short-circuited CoSi2(001)/Hf0.5Zr0.5O2(100)/CoSi2(001) heterostructure with Si-terminated CoSi2 and with Hf0.5Zr0.5O2 in the tetragonal P42/nmc phase, 8 cation planes thick, ordered alloy, clamped to the polar phase's lattice, pseudocubic indices, fourfold axis in the plane along the polar phase's long axis, fluorite-type CoSi2 strained to fit the film, abrupt single-domain model, at the narrower of its two interfaces by r²SCAN+rVV10 (remark: not checked against measurements; the electrode is strained by up to 5.1%; the film didn't stay uniform, so its phase and any polarization are only the starting ones; the film reconstructed here) → number of contacts per unit area between film O and electrode Si atoms 7.6 per nm², closest O(film)···Si(electrode) contact 1.68 Å, average O–Si contact length (O in the film, Si in the electrode) 1.69 Å, number of contacts per unit area between film Zr and electrode Si atoms 15.1 per nm², closest Zr(film)···Si(electrode) contact 2.93 Å, average Zr–Si contact length (Zr in the film, Si in the electrode) 3.05 Å
HfF4(100) + 1 HfF4 unit, reaction Hf(CH3)* + 3 F* → HfF3(CH3)(g) at the added Hf atom (originally bonded to 6 F), surface unit cell of 1.52 nm² by ωB97M-V//r²SCAN+rVV10 (remark: not checked against measurements) → etch product desorption energy 2.07 eV
EtCOOH adsorbed on amorphous SiO2 with 4.1 F per nm², molecular adsorption, coverage 0.69 nm⁻² by r²SCAN+rVV10 (remark: one small patch, and a learned potential made the glass; the surface is metastable, as it has a lower form) → d_min(H···O) of O-H···O hydrogen bonds, adsorbate H to acceptor 2.08 Å, largest Δr(C–O) upon adsorption -0.011 Å
one HCl molecule on free-standing monolayer h-BN with a ten-atom hole (two fused rings) whose 8 rim atoms each carry one H, the relaxed defect's two sides differ, and one is called the upper by rev-vdW-DF2 on r²SCAN+rVV10 geometries (remark: r2SCAN+rVV10 missed its lab check on the few such cases measured; partly strain, at r2SCAN+rVV10's lattice constant) → ΔETS for permeation (vs. free gas) 0.116 eV, barrier to pass through the sheet from its physisorption well on the upper side 0.36 eV